First-principles data

Compound & Space group & System & Method & Remark & Result & experiment \\
\hline
V4AgGaC2 & P-6m2 & B substituting for C, 1 in 8 & PBEsol & - & electronic density of states near the Fermi level (within about 0.4 eV) 0.566 states/eV per atom & - \\
Bi2AcLi2K & P-3m1 & (11-20) slab, film 4.9 angstroms in thickness & PET-OMat-S (machine-learned potential) & - & surface energy per unit area 0.40 J m-2 & - \\
TiWHf2O8 & Cmm2 & (100) slab, film 10.0 angstroms in thickness & HISS & doubtful & conduction band minimum below the vacuum level 3.83 eV & - \\
La4AsPTe2 & Pmm2 & - & r2SCAN & - & electronic density of states near the Fermi level (within about 0.4 eV) 0.414 states/eV per atom; Hill shear modulus 35.75 GPa; Young's modulus (Voigt–Reuss–Hill average) 90.32 GPa; energy of mixing ΔE_mix (reference states: La2AsTe and La2PTe, both in space group Pmmn) 1.667 meV per atom; Poisson's ratio (Hill) 0.263; polycrystalline P-wave velocity 4.292 km/s & - \\
LiTiSi2O6 & C2/c & - & r2SCAN & - & V/N 10.5 Å3/atom & - \\
Mg2TeCl2 & C2/m & - & r²SCAN+D3(BJ) & - & Hill shear modulus 19.24 GPa; Young's modulus (Voigt–Reuss–Hill average) 47.57 GPa; Poisson's ratio (Hill) 0.236; polycrystalline P-wave velocity 4.022 km/s; shear sound speed (polycrystalline) 2.363 km/s; elastic-constant Debye temperature TD 271.0 K & - \\
CaCl2 & P42/mnm & (101) surface, 10.4 Å film & HSEsol & - & computed energy gap 6.28 eV & bulk CaCl2 (Pnnm): band gap 10.5 eV (single crystal, XPS and quantum yield) \\
BaHAt & P4/nmm & - & HSEsol & - & computed minimum direct band gap 3.407 eV & - \\
Pd5HfSi & Cmmm & - & PBEsol & - & electronic density of states near the Fermi level (within about 0.4 eV) 0.253 states/eV per atom & - \\
NiP2 & Pnnm & Pt substituting for Ni, 1 in 8 & AM05 & doubtful: it includes the strain energy of another functional's geometry & substitution energy E_sub -0.52 eV & - \\
CuTi6Te2 & P-62m & (10-10) slab, film 18.3 angstroms in thickness & PBEsol & - & surface energy per unit area 1.52 J m-2 & - \\
Y2Ni3TlGe4 & P-4m2 & - & HSE12 & - & computed energy gap 0.00 eV & - \\
CuHfSi2 & - & film, in (100) orientation,, roughly 7 Å in thickness, outermost Cu sites occupied by Ni & HSE06 & - & vacuum work function 4.34 eV & - \\
Fe12Zr & Immm & - & r2SCAN & - & cell parameter a 4.757 angstrom; unit-cell edge length b 8.358 angstrom; unit cell dimension c 8.358 angstrom & - \\
Ba3CoTa2O9 & P-3m1 & Sn substituting for Ta, 1 in 4 & r2SCAN & - & largest atomic spin magnetic moment 2.926 Bohr magnetons & - \\
Zn2RuHf3 & P4/mmm & (110) slab, film 4.6 angstroms in thickness & PBEsol & - & surface energy per unit area 2.00 J m-2 & - \\
Ni2Co & Immm & - & HSE06 & doubtful: it includes the strain energy of another functional's geometry & formation energy per atom -0.08 eV/atom & - \\
RuCuAl2 & Fm-3m & Ge substituting for Al, 1 in 16 & r2SCAN & - & cell parameter a 5.942 angstrom; ⟨dNN⟩ (dopant site, 8-fold coordination) 2.548 angstrom; volume change per atom 0.366 % & - \\
AgCa2 & P-62m & (10-10) slab, film 21.2 angstroms in thickness & PET-OMat-S (machine-learned potential) & - & surface energy per unit area 0.40 J m-2 & - \\
AlInSe3 & R3m & two-dimensional structure, N = 2 layers & rVV10 & - & computed energy gap 0.00 eV & - \\
Al2CuPtRu2 & Cmmm & (010) slab, film 12.6 angstroms in thickness & BLYP & - & computed energy gap 0.00 eV & - \\
Ga3InSb4 & Pm & neutral gallium-site vacancy (V_Ga) (site 2 of 3), pure-element reservoirs, 32-atom supercell & r²SCAN+D3(BJ)-ATM & doubtful: it includes the strain energy of another functional's geometry & E_form 2.54 eV & - \\
ZnSc2N & Cmcm & (110) slab, film 9.3 angstroms in thickness & HSE06 & - & computed energy gap 0.00 eV & - \\
Bi3InNi2 & P4_2/mcm & - & r2SCAN & - & V/N 23.0 Å3/atom & - \\
caesium arsenide (Cs3As) & P6_3cm & sulfur replacing arsenic (S_As), 1/6 substitution & PBEsol & - & substitution energy E_sub -1.46 eV & - \\
CoIrTiGe & I-4m2 & - & r²SCAN+rVV10 & - & formation energy per atom -0.56 eV/atom & - \\
Al3Zn4La2Si & C222 & magnesium replacing zinc (Mg_Zn) (site 2 of 3), 1/12 substitution & PBEsol & - & substitution energy E_sub 0.65 eV & - \\
Ru5Y6Mg & Immm & (001) slab, film 21.6 angstroms in thickness & r²SCAN+SOC & doubtful: it includes the strain energy of another functional's geometry & surface energy per unit area 1.67 J m-2 & - \\
A15 triniobium germanide & - & scandium replacing germanium (Sc_Ge), 25% Sc doping & SCAN+rVV10 & - & electronic density of states near the Fermi level (within about 0.4 eV) 0.842 states/eV per atom & - \\
InAg4Au & Cmmm & (100) slab, film 8.2 angstroms in thickness & HSE06 & - & vacuum work function 4.29 eV & - \\
SrRh2 & P63/mmc & Ag substituting for Rh (site 1 of 2), 4.17% Ag & SCAN+rVV10 & - & electronic density of states near the Fermi level (within about 0.4 eV) 0.910 states/eV per atom & - \\
Rh2BaF12 & P-1 & chlorine replacing fluorine (Cl_F) (site 2 of 6), 1/24 substitution & r²SCAN+D3(BJ) & - & cell parameter a 4.890 angstrom; unit-cell edge length b 4.911 angstrom; unit cell dimension c 9.170 angstrom; mean dopant–nearest-neighbour distance 2.176 angstrom; volume change per atom 3.374 % & - \\